Co4Ni5 in No. 87 by r2SCAN meta-GGA -> Co 3d partial density of states at the Fermi level per eV per Co atom 0.76, Ni 3d partial density of states at the Fermi level per eV per Ni atom 0.92
YSnGe in Cmcm by r2SCAN meta-GGA (remark: metallic, and in good metals electrons carry most of the heat) -> K/μ 1.56, longitudinal wave velocity 4.49 km/s, sound velocity v_T (shear mode) 2.64 km/s, Debye sound velocity v_D 2.93 km/s, Debye temperature T_D 303 K, minimal lattice thermal conductivity (k_min) 0.66 W m-1 K-1
NaAg2AlF6 in No. 148 by r2SCAN meta-GGA -> m_e* in the ab plane 0.51 m₀, electron m* (∥ c) 0.56 m₀
Tl2CuCoF6 in No. 139 by r2SCAN+U -> E_f -2.05 eV per atom
RhPtZn4Ge2 in No. 187 by r2SCAN meta-GGA -> avg. Im ε_inter for λ from 800 to 2500 nm 20
MgZrAu6 in No. 12 by r2SCAN meta-GGA -> unscreened Drude plasma energy 4.25 eV, minimum unscreened plasma energy over polarizations 3.59 eV, plasmonic figure of merit −ε′/ε″ at 633 nm 0.19, absorptance averaged over the solar spectrum in the opaque limit 38 %, luminous transmittance T_lum for a 10 nm thin film 21 %, bandwidth of hyperbolic dispersion 0.00 eV
La4CBiSb in Cmcm by r2SCAN+rVV10 -> mean atoms-in-molecules (AIM) charge on La 1.38 e, mean atoms-in-molecules (AIM) charge on C -1.91 e, mean atoms-in-molecules (AIM) charge on Bi -1.76 e, mean atoms-in-molecules (AIM) charge on Sb -1.86 e
Zn2InGaO5 in P63/mmc by r2SCAN shifted to the HSE06 gap -> lowest photon energy with direct absorption coefficient α_dir ≥ 1 μm⁻¹ 3.14 eV, theoretical absorption threshold measured from the band-gap energy 0.08 eV, lowest photon energy with direct absorption coefficient α_dir ≥ 10 μm⁻¹ 4.42 eV, direct absorption coefficient at 589 nm 0.00 per μm, η_max of an ideal 0.5 μm thick solar cell (direct transitions only) 3.0 %
Tm3Pd4Ge4 in Immm by r2SCAN meta-GGA -> mean atoms-in-molecules (AIM) charge on Tm 1.66 e, mean atoms-in-molecules (AIM) charge on Pd -0.70 e, mean atoms-in-molecules (AIM) charge on Ge -0.55 e
Sr6Zn5In in No. 65 by r2SCAN meta-GGA -> position of the reflectivity dip 740 nm, dip reflectance 58 %
Sr2PdPtSn4 in Amm2 by r2SCAN meta-GGA -> R(450 nm) 47 %, R(550 nm) 45 %, R(633 nm) 45 %, R(650 nm) 45 %
Sr3CaSe4 in Cmmm by r2SCAN+rVV10 -> hole mass parallel to the c-axis 0.79 m₀, b-axis hole effective mass 0.81 m₀, hole mass along the a-axis 0.81 m₀